{"formula": "ThUOs6B2", "sg": "Fm-3m", "xc": "DFT-r2SCAN", "formation energy per atom [eV per atom]": -0.24}
{"formula": "Ba2MgF6", "sg": "P-3m1", "xc": "DFT-r2SCAN", "crystal density [g/cm^3]": 5.34, "atomisation energy per atom [eV per atom]": 5.30}
{"formula": "Sr3Fe2O5Cl2", "sg": "I4/mmm", "xc": "DFT-r2SCAN", "formation energy per atom [eV per atom]": -2.54}
{"formula": "CoNiPt4", "sg": "C2/m", "xc": "DFT-r2SCAN", "crystal density [g/cm^3]": 17.68, "decomposition energy (negative if stable) [meV atom⁻¹]": 56, "atomisation energy per atom [eV per atom]": 5.43, "density of states at the Fermi level [per eV per atom]": 0.91}
{"formula": "L12 Ni3Pt", "sg": "Pm-3m", "xc": "DFT-r2SCAN", "lowest intraband plasma frequency over all polarization directions [eV]": 6.82, "largest principal value of the plasma frequency tensor [eV]": 6.82, "rms group velocity of electrons at the Fermi energy [10⁵ m/s]": 4.02, "resistivity × mean free path (ρλ) [10⁻¹⁶ Ω m²]": 5.6, "product of bulk resistivity and mean free path along the most favourable axis [10⁻¹⁶ Ω m²]": 5.6, "ρλ along the worst axis [10⁻¹⁶ Ω m²]": 5.6}
{"formula": "MgCd(SeO3)2", "sg": "P21/c", "xc": "DFT-r2SCAN", "atomic volume [Å^3/atom]": 12.4}
{"formula": "TlGaTe2", "sg": "I4/mcm", "xc": "HSE06 with spin-orbit coupling", "calculated Eg [eV]": 0.70, "measured": "band gap = 1.2 eV (indirect)"}
{"formula": "K2LiCoBr6", "sg": "P-3m1", "xc": "r2SCAN+rVV10", "atomic volume [Å^3/atom]": 27.4}
{"formula": "MnNiBi", "sg": "P4/nmm", "xc": "r2SCAN+rVV10", "magnetic moment [μ_B/atom]": 1.48}
{"formula": "Li4AuGa", "sg": "I4/mcm", "case": "spin polarization neglected", "xc": "r2SCAN+rVV10", "crystal density [g/cm^3]": 4.57, "atomisation energy per atom [eV per atom]": 2.49, "density of states at the Fermi level [per eV per atom]": 0.343}
{"formula": "NaBa4CuO4(CO3)2", "sg": "I-42m", "xc": "DFT-r2SCAN", "compression modulus [GPa]": 77}
{"formula": "calcium hexafluorotitanate", "sg": "Imma", "xc": "DFT-r2SCAN", "magnetic moment [μ_B/atom]": 0.00}